Formula & Symmetry & System & Method & Remark & Result \\
\hline
zinc-blende InP & F-43m & Hf migration by the interstitial mechanism, path: the lowest for long-range travel, charge +4 & DFT-r2SCAN & - & activation barrier for hopping 2.48 eV \\
diffusion of the interstitial B along the Σ5 (310)[001] symmetric tilt grain boundary in L12 Al3Sc & - & - & DFT-r2SCAN & not checked against measurements & E_m along [001] 0.91 eV; E_m along [1-30] 1.70 eV; lowest-direction migration energy relative to bulk -0.82 eV; migration barrier in the easiest direction minus the bulk's, plus the segregation energy -1.87 eV \\
TaC & #225 & vacancy-mediated La diffusion, Ta-site substitutional–vacancy pair, vacancy also on the Ta site & RPBE on r²SCAN geometries & not checked against measurements; activation energies built on it missed their lab check & migration energy for three-dimensional diffusion 4.72 eV; energy of the highest solute–vacancy exchange transition state above the lowest-energy solute–vacancy pair 2.94 eV \\
HfC & #225 & vacancy-mediated Pd diffusion, Hf-site substitutional–vacancy pair, vacancy also on the Hf site & PBEsol on r²SCAN geometries & not checked against measurements; a lower path may be missing; activation energies built on it missed their lab check & migration energy for three-dimensional diffusion 5.85 eV; energy of the highest solute–vacancy exchange transition state above the lowest-energy solute–vacancy pair 4.50 eV \\
diffusion of the Ti vacancy along the (113) twin boundary in C54 TiSi2 & - & a shortest, c longest & DFT-r2SCAN & not checked against measurements; may depend on the cell's width & migration activation energy in-plane, at right angles to [1-10] 2.60 eV; lowest-direction migration energy relative to bulk -1.29 eV; migration barrier in the easiest direction minus the bulk's, plus the segregation energy -2.89 eV \\
VN & #187 & vacancy-mediated Pd diffusion, N-site substitutional–vacancy pair, vacancy also on the N site & RPBE on r²SCAN geometries & not checked against measurements; an upper bound; activation energies built on it missed their lab check & barrier to migration parallel to the (001) plane 3.06 eV; upper bound on the migration barrier for three-dimensional diffusion 3.44 eV; energy of the highest solute–vacancy exchange transition state above the lowest-energy solute–vacancy pair 1.00 eV \\
ZrSi2 & Cmcm & Be migration by the vacancy mechanism, on Si's site, paired with a vacancy of Si, axes c < a < b & RPBE on r²SCAN geometries & not checked against measurements; activation energies built on it missed their lab check & E_m along [001] 1.23 eV; upper bound on the migration barrier for three-dimensional diffusion 1.58 eV; energy of the highest solute–vacancy exchange transition state above the lowest-energy solute–vacancy pair 1.23 eV \\
Ta2C & #164 & migration of the Sn interstitial & PBEsol on r²SCAN geometries & not checked against measurements & barrier to migration parallel to the (001) plane 3.15 eV; upper bound on the migration barrier for three-dimensional diffusion 4.18 eV; formation energy of the highest transition state for Sn migration, referenced to bulk Sn 11.41 eV \\
Zr & P63/mmc & Cr migration by the interstitial mechanism & PBEsol on r²SCAN geometries & not checked against measurements; activation energies built on it missed their lab check & E_m along [001] 0.14 eV \\
diffusion of the pair of substitutional As and a vacancy on Si sites along the (114)[1-10] symmetric tilt grain boundary in C11b MoSi2 & - & - & DFT-PBEsol & not checked against measurements & E_m along [1-10] 2.31 eV; E_m along [22-1] 3.30 eV; lowest-direction migration energy relative to bulk 1.40 eV; migration barrier in the easiest direction minus the bulk's, plus the segregation energy -1.07 eV \\
Ta4N5 & I4/m & Ir migration by the interstitial mechanism & optB86b-vdW on r²SCAN geometries & not checked against measurements & E_m along [001] 4.60 eV; upper bound on the migration barrier for three-dimensional diffusion 4.67 eV; formation energy of the highest transition state for Ir migration, referenced to bulk Ir 8.85 eV \\
Nb4N3 & #139 & vacancy-mediated Mg diffusion, Nb-site substitutional–vacancy pair, vacancy also on the Nb site & PBEsol on r²SCAN geometries & not checked against measurements; activation energies built on it missed their lab check & barrier to migration parallel to the (001) plane 3.50 eV; upper bound on the migration barrier for three-dimensional diffusion 4.60 eV; energy of the highest solute–vacancy exchange transition state above the lowest-energy solute–vacancy pair 2.48 eV \\
Al3Ru2 & #139 & vacancy-mediated Nb diffusion, Nb substituting for Ru together with an Ru vacancy as the initial state, whose lowest-energy solute-vacancy complex places Nb on an Al site & PBEsol on r²SCAN geometries & not checked against measurements; an upper bound; activation energies built on it missed their lab check & barrier to migration parallel to the (001) plane 3.15 eV; upper bound on the migration barrier for three-dimensional diffusion 8.32 eV; energy of the highest solute–vacancy exchange transition state above the lowest-energy solute–vacancy pair 1.95 eV \\
Mo2C & #60 & vacancy-mediated Y diffusion, replacing molybdenum, paired with a molybdenum vacancy, with a < c < b & PBEsol on r²SCAN geometries & not checked against measurements; activation energies built on it missed their lab check & E_m along [001] 3.62 eV; upper bound on the migration barrier for three-dimensional diffusion 3.74 eV; energy of the highest solute–vacancy exchange transition state above the lowest-energy solute–vacancy pair 3.01 eV \\
4H-SiC & - & V_Si-mediated S_Si diffusion, path: the lowest for long-range travel within one plane, charge +1 & DFT-r2SCAN & not checked against measurements & activation barrier for hopping 5.76 eV \\
diffusion of the interstitial H along the Σ7 (21-30) twin boundary in WC-type TaN & - & - & DFT-r2SCAN & not checked against measurements & E_m along [0001] 0.49 eV; E_m along [4-510] 2.24 eV; lowest-direction migration energy relative to bulk -1.64 eV; migration barrier in the easiest direction minus the bulk's, plus the segregation energy -3.02 eV \\
W & #223 & vacancy-mediated Ag diffusion, W-site substitutional–vacancy pair, vacancy also on the W site & RPBE on r²SCAN geometries & not checked against measurements & migration energy for three-dimensional diffusion 2.96 eV; energy of the highest solute–vacancy exchange transition state above the lowest-energy solute–vacancy pair 1.70 eV; vacancy–solute binding energy, positive for attraction 0.42 eV \\
diffusion of the pair of substitutional Cu and a vacancy on Rh sites along the Σ5 (310)[001] symmetric tilt grain boundary in CsCl-type RhAl & - & - & RPBE & not checked against measurements & E_m along [001] 1.84 eV; E_m along [1-30] 4.22 eV; lowest-direction migration energy relative to bulk -1.26 eV; migration barrier in the easiest direction minus the bulk's, plus the segregation energy -2.51 eV \\
ZnTe & - & migration of the F interstitial, path: the lowest for long-range travel, charge -1 & DFT-HSE06 & not checked against measurements & activation barrier for hopping 0.88 eV; ΔV_m (> 0 if the migration barrier rises under compression) -1.1 Å³; rate of change of the diffusion barrier with equibiaxial tensile strain in the (001) plane, lowest value over orientations -54 meV/%; highest slope of migration energy vs. tensile biaxial strain in the (001) plane among hop orientations 32 meV/%; lower limit over orientations of the slope of hopping barrier versus tensile strain, uniaxial loading along [110] -71 meV/%; max. dE_m/dε over orientations (uniaxial stress ∥ [110], tensile ε > 0) 18 meV/% \\
diffusion of the interstitial O in bulk NiAl & - & - & RPBE+D4 & the same calculation in r2SCAN missed its lab check & barrier to migration 0.07 eV \\
rutile GeO2 & #136 & migration of the S interstitial, path: the lowest for long-range travel along one line, charge +2 & DFT-HSE06 & not checked against measurements & activation barrier for hopping 2.39 eV \\
CoSi2 & #225 & migration of the Ga interstitial & optB86b-vdW on r²SCAN geometries & not checked against measurements; a lower, disordered structure isn't counted & barrier to migration parallel to the (010) plane 2.73 eV; migration energy for three-dimensional diffusion 2.82 eV; formation energy of the highest transition state for Ga migration, referenced to bulk Ga 4.51 eV \\
NiSi2 & #225 & migration of the Co interstitial & DFT-r2SCAN & not checked against measurements & migration energy for three-dimensional diffusion 3.00 eV; formation energy of the highest transition state for Co migration, referenced to bulk Co 3.35 eV; E_int − E_min, with E_int for the true interstitial and E_min for the lowest-energy form, on a host site 0.56 eV; migration barrier for purely interstitial diffusion, without occupying a host lattice site 6.05 eV \\
diffusion of the interstitial H along the coincidence interface of Al-terminated θ-CuAl2(001) with Ta-terminated WC-type TaN(0001) & - & commensurate 3:15 interface supercell, rotated 15°, TaN strained 0.1%/-3.7% & RPBE & the same calculation in r2SCAN missed its lab check; an idealized interface & E_m along [010] 0.61 eV; E_m along [-100] 0.61 eV; lowest-direction migration energy relative to bulk 0.49 eV; migration barrier in the easiest direction minus the bulk's, plus the segregation energy 0.20 eV \\